amorphous InGaZnO₄ with a low mass density of 4.75 g cm⁻³, O atom (bonded to 1 In, 1 Ga and 1 Zn; 3.59 Å from the defect) at interstitial H (charge -1; as H on metal; nearest metals In at 1.9 Å, In at 2.1 Å, In at 2.8 Å, In at 2.8 Å and Zn at 2.9 Å) by LAK on r2SCAN geometries (remark: such values missed their lab check; a learned potential made the glass; the structure isn't a minimum in HSE06; usually not the lowest form at this charge) → ¹⁷O QCC (C_Q) 3.74 MHz
aqueous species ZrCl₆²⁻, singlet state, octahedral geometry by ωB97M-V/SMD//B3LYP-D4 with no outer waters → highest occupied orbital eigenvalue ε_H -9.668 eV, E(LUMO) (may correspond to a diffuse state) 0.441 eV, continuum solvation energy -652.2 kJ/mol, magnitude of the dipole moment with the center of mass as origin 0.01 D